compound & space group & method & result \\
\hline
MgPdPt14 & P4/mmm, tetragonal & r²SCAN & average Bader charge of Mg 1.66 e; average Bader charge of Pd 0.18 e; average Bader charge of Pt -0.13 e \\
CeIrH3 & Cmcm, orthorhombic & r²SCAN & average Bader charge of Ce 1.76 e; average Bader charge of Ir -0.63 e; average Bader charge of H -0.38 e \\
KAc4F13 & I-4, tetragonal & r²SCAN & average Bader charge of K 0.90 e; average Bader charge of Ac 2.50 e; average Bader charge of F -0.84 e \\
Er2Au & Pnma, orthorhombic & r²SCAN & average Bader charge of Er 1.37 e; average Bader charge of Au -2.74 e \\
MnCu5Zn6 & Immm, orthorhombic & r²SCAN & average Bader charge of Mn 0.52 e; average Bader charge of Cu -0.20 e; average Bader charge of Zn 0.08 e \\
MgMoFe4 & F-43m, cubic & r²SCAN & average Bader charge of Mg 1.58 e; average Bader charge of Mo 0.03 e; average Bader charge of Fe -0.40 e \\
HfZrTiPd4As4 & Pm, monoclinic & r²SCAN & average Bader charge of Hf 1.74 e; average Bader charge of Zr 1.73 e; average Bader charge of Ti 1.45 e; average Bader charge of Pd -0.45 e; average Bader charge of As -0.78 e \\
CsUF5 & Imma, orthorhombic & r2SCAN+U & average Bader charge of Cs 0.95 e; average Bader charge of U 2.83 e; average Bader charge of F -0.76 e \\
BaCaAsI & R3m & r2SCAN+rVV10 & average Bader charge of Ba 1.32 e; average Bader charge of Ca 1.46 e; average Bader charge of As -1.94 e; average Bader charge of I -0.84 e \\
LiBa4Y2Cu5O14 & Fmm2, orthorhombic & r²SCAN & average Bader charge of Li 0.90 e; average Bader charge of Ba 1.55 e; average Bader charge of Y 2.24 e; average Bader charge of Cu 1.14 e; average Bader charge of O -1.23 e \\
AgBiTe2 & R-3m, rhombohedral & r2SCAN+rVV10 & average Bader charge of Ag 0.24 e; average Bader charge of Bi 0.76 e; average Bader charge of Te -0.50 e \\
VS3 & P21/m & r2SCAN+rVV10 & average Bader charge of V 1.57 e; average Bader charge of S -0.52 e \\
Y2MgNiO6 & P21/c, monoclinic & r2SCAN+U & average Bader charge of Y 2.24 e; average Bader charge of Mg 1.75 e; average Bader charge of Ni 1.55 e; average Bader charge of O -1.30 e \\
BiGeTe3 & P-31m, trigonal & r2SCAN+rVV10 & average Bader charge of Bi 0.79 e; average Bader charge of Ge 0.34 e; average Bader charge of Te -0.38 e \\
C12H8O4 & P-1, triclinic & r2SCAN+rVV10 & average Bader charge of C 0.27 e; average Bader charge of H 0.22 e; average Bader charge of O -1.24 e \\
Cu5Si & Cmmm, orthorhombic & r²SCAN & average Bader charge of Cu -0.02 e; average Bader charge of Si 0.08 e \\
CuMnAsS4 & Imma, orthorhombic & r²SCAN & average Bader charge of Cu 0.62 e; average Bader charge of Mn 1.32 e; average Bader charge of As 0.97 e; average Bader charge of S -0.73 e \\
SrAgBiCl6 & P-31c, trigonal & r2SCAN+rVV10 & average Bader charge of Ag 0.67 e; average Bader charge of Sr 1.63 e; average Bader charge of Bi 1.73 e; average Bader charge of Cl -0.67 e \\
Fe3PdP8 & P2/m, monoclinic & r²SCAN & average Bader charge of Fe 0.39 e; average Bader charge of Pd 0.01 e; average Bader charge of P -0.15 e \\
Sr2CuInO3S & P4/nmm, tetragonal & r²SCAN & average Bader charge of Sr 1.58 e; average Bader charge of Cu 0.42 e; average Bader charge of In 1.87 e; average Bader charge of O -1.43 e; average Bader charge of S -1.17 e \\
Nb3V5Ir4B8 & Pm, monoclinic & r²SCAN & average Bader charge of Nb 1.38 e; average Bader charge of V 1.22 e; average Bader charge of Ir -1.09 e; average Bader charge of B -0.74 e \\
LaCrSi & Pnma, orthorhombic & r²SCAN & average Bader charge of La 1.31 e; average Bader charge of Cr 0.30 e; average Bader charge of Si -1.61 e \\
ordered TiGa0.2Al0.8 & P4/mmm, tetragonal & r²SCAN & average Bader charge of Ti 0.80 e; average Bader charge of Ga -0.97 e; average Bader charge of Al -0.76 e \\
CaNiFeO(PO4)2 & Pnma, orthorhombic & r2SCAN+U & average Bader charge of Ca 1.68 e; average Bader charge of Ni 1.44 e; average Bader charge of Fe 2.02 e; average Bader charge of P 3.88 e; average Bader charge of O -1.43 e \\